Computed values

CuIn$_{2}$PS$_{2}$ (space group I$\bar{4}$m2), vacancy on the copper sublattice / HSE / transition level ε(-/0) measured from the VBM 0.05 eV / transition level ε(-/0) measured down from the CBM 0.93 eV
La12MgIn3 (space group P4/mmm), (114) surface, ending in La12MgIn3 over La12MgIn3 / r²SCAN / WF 3.06 eV
monoclinic CoAs$_{2}$, selenium-on-arsenic substitution, 4e site at (0.35, 0.63, 0.13), most favorable growth conditions for the defect / r²SCAN with HSE06 band edges / formation energy at the VBM for charge state +1 -0.11 eV / formation energy at the VBM for charge state 0 0.15 eV
AgCu$_{3}$O$_{2}$ (space group R$\bar{3}$m), chlorine-on-oxygen substitution / HSE (remark: further charges may be stable) / transition level ε(0/+) measured from the VBM 1.10 eV / transition level ε(0/+) measured down from the CBM 0.85 eV
cubic diamond (C), complex of a substitutional silicon dopant and a carbon vacancy / r²SCAN / transition level ε(0/+) measured from the VBM -0.03 eV / transition level ε(-/0) measured from the VBM 1.06 eV / transition level ε(2-/-) measured from the VBM 1.90 eV
Sr2V2O7 (space group C2/m), Eu on Sr's site / r²SCAN with HSE06 band edges / zero-phonon line for hole capture in charge state 0 2.86 eV / lattice relaxation energy for hole capture by the 0 charge state 0.55 eV / average phonon energy for hole capture in charge state 0 70 meV / lower-bound estimate of the Huang–Rhys parameter S for hole trapping in charge state 0 7.8 / classical hole capture barrier (q = 0) 2.46 eV / peak emission energy E$_{em}$ for hole capture at charge 0 (if radiative) 2.32 eV
TlFe$_{2}$S$_{2}$ (space group Cmcm), (150) surface plane, S-terminated, with TlFe$_{2}$ beneath, from the bulk band edges / HSE / ionization energy 4.80 eV
Ca$_{2}$Au$_{3}$GaAl$_{4}$ (space group P$\bar{4}$m2), (100) surface plane, CaAuGaAl$_{2}$-terminated, with CaAu$_{2}$Al$_{2}$ beneath / r²SCAN / WF 4.02 eV